DFT results

| formula | space group | case | method | remark | result |
|---|---|---|---|---|---|
| BaO6SrTi2 | I4mm, No. 107 | +1.2% biaxial strain in the (001) plane | DFT-r2SCAN | - | strain energy 3.453 meV atom⁻¹; direction-averaged in-plane stress σ_ip (positive for tension) 3.844 GPa |
| O1-NiO2 | - | -0.5% biaxial strain in the (0001) plane | PET-MAD-S 1.6+D3(BJ) (machine-learned potential) | - | strain energy 0.613 meV atom⁻¹; direction-averaged in-plane stress σ_ip (positive for tension) -2.087 GPa |
| GeN4Si2 | Pm, No. 6 | +1% biaxial strain in the (100) plane | DFT-PBEsol | doubtful | strain energy 2.511 meV atom⁻¹ |
| hexagonal LiO | P63/mmc | +1.5% biaxial strain in the (0001) plane, other dimensions held | DFT-r2SCAN | - | strain energy 2.409 meV atom⁻¹; direction-averaged in-plane stress σ_ip (positive for tension) 3.405 GPa |
| θ-CuGa2 | P4/mmm, No. 123 | -1.5% biaxial strain in the (001) plane | MACE-MPA-0 (machine-learned potential) | - | strain energy 2.400 meV atom⁻¹; direction-averaged in-plane stress σ_ip (positive for tension) -1.673 GPa |
| HfO4Zr | Pc, No. 7 | +1% uniaxial strain along [010] | DFT (LDA) | - | strain energy 1.121 meV atom⁻¹; axial stress under uniaxial loading (tensile positive) 3.252 GPa |
| Al3AsP2 | P3m1, No. 156 | +1% uniaxial strain along [0001], other dimensions held | DFT-PBEsol | - | strain energy 0.987 meV atom⁻¹; axial stress under uniaxial loading (tensile positive) 1.552 GPa |
| ZnSnCSe | I212121 | +1.5% uniaxial strain along [010], other dimensions held | PBEsol+U | - | strain energy 1.593 meV atom⁻¹; axial stress under uniaxial loading (tensile positive) 1.849 GPa |
| CaPbTe2 | P4/mmm, No. 123 | +0.8% biaxial strain in the (001) plane | optB88-vdW | - | strain energy 1.377 meV atom⁻¹; direction-averaged in-plane stress σ_ip (positive for tension) 0.786 GPa |
| Br2CsISn perovskite | P4/mmm, No. 123 | +2% uniaxial strain along [110], other dimensions held | DFT-PBEsol | - | strain energy 1.636 meV atom⁻¹; axial stress under uniaxial loading (tensile positive) 0.673 GPa |
| IrMgO6Sr2 | Fm-3m, No. 225 | -1.2% biaxial strain in the (001) plane | PET-OMat-S (machine-learned potential) | not the ground state | strain energy 2.985 meV atom⁻¹; direction-averaged in-plane stress σ_ip (positive for tension) -3.245 GPa |
| Hf2O12Si2SnZr | C2, No. 5 | -1% uniaxial strain along [010] | PET-OMAD-S (machine-learned potential) | - | strain energy 0.260 meV atom⁻¹; axial stress under uniaxial loading (tensile positive) -0.391 GPa |
| AlAs2Ga2P | P3m1, No. 156 | +1.5% biaxial strain in the (11-20) plane | GFN1-xTB (tight binding) | - | strain energy 3.688 meV atom⁻¹; direction-averaged in-plane stress σ_ip (positive for tension) 1.740 GPa |
| TiSiC2 | P3m1 | -0.5% biaxial strain in the (11-20) plane | MACE-MPA-0+D3(BJ) (machine-learned potential) | - | strain energy 0.558 meV atom⁻¹; direction-averaged in-plane stress σ_ip (positive for tension) -1.577 GPa |
| eta2-AlCu | C2/m, No. 12 | -2.4% biaxial strain in the (001) plane | EAM (force field) | - | strain energy 13.71 meV atom⁻¹; direction-averaged in-plane stress σ_ip (positive for tension) -7.014 GPa |
| stage-2 C12Li | - | +2.4% uniaxial strain along [1-100] | DFT-r2SCAN | doubtful: it includes the strain energy of another functional's geometry | strain energy 16.50 meV atom⁻¹ |
| YSc2AlN4 | I-4m2 | +0.75% biaxial strain in the (001) plane | PET-OMat-S (machine-learned potential) | - | strain energy 1.490 meV atom⁻¹; direction-averaged in-plane stress σ_ip (positive for tension) 2.648 GPa |
| Al3As2Sb | P3m1, No. 156 | -3% biaxial strain in the (11-20) plane | DFT-PBEsol | - | strain energy 19.05 meV atom⁻¹; direction-averaged in-plane stress σ_ip (positive for tension) -4.085 GPa |
| Al3PN2 | Cmc21 | -4.5% uniaxial strain along [001], other dimensions held | CHGNet 0.3.0 (machine-learned potential) | - | strain energy 12.87 meV atom⁻¹; axial stress under uniaxial loading (tensile positive) -6.544 GPa |
| AlIn5As6 | Cm | +2% uniaxial strain along [010], other dimensions held | DFT-PBEsol | - | strain energy 2.843 meV atom⁻¹; axial stress under uniaxial loading (tensile positive) 1.927 GPa |
| MnO4V | P2_1/c, No. 14 | +0.8% biaxial strain in the (010) plane | MACE-MPA-0 (machine-learned potential) | - | strain energy 0.942 meV atom⁻¹; direction-averaged in-plane stress σ_ip (positive for tension) 1.821 GPa |
| AlGa3N4 | Pm, No. 6 | -3% biaxial strain in the (001) plane | DFT-PBEsol | - | strain energy 25.62 meV atom⁻¹; direction-averaged in-plane stress σ_ip (positive for tension) -12.47 GPa |
| CsCl-type RuSi | - | +1% biaxial strain in the (001) plane | PET-OMat-S (machine-learned potential) | - | strain energy 4.250 meV atom⁻¹; direction-averaged in-plane stress σ_ip (positive for tension) 5.333 GPa |
| S2Se2SnZr | C2, No. 5 | -1.5% uniaxial strain along [010] | DFT-PBEsol | doubtful: it relaxed to a cell whose proportions differ from the given one's by over 8% | strain energy 0.142 meV atom⁻¹; axial stress under uniaxial loading (tensile positive) -0.112 GPa |